Simulation summary

crystal; case; method; remark; homogeneous-switching coercive field from the path's steepest slope, forward [MV/cm]; intrinsic coercive field for backward switching, from the steepest slope of the energy path [MV/cm]
tin-doped HfO2 in the polar Pca2_1 phase, Sn on 6.25% of cation sites; (111) film at 0% biaxial strain, one quasi-random Hf30Sn2O64 cell, uniform polarization reversal with oxygen crossing the cation planes, through Pbcm; r²SCAN+rVV10; "this method missed its lab check; real films switch at far lower fields"; 17.2; 17.5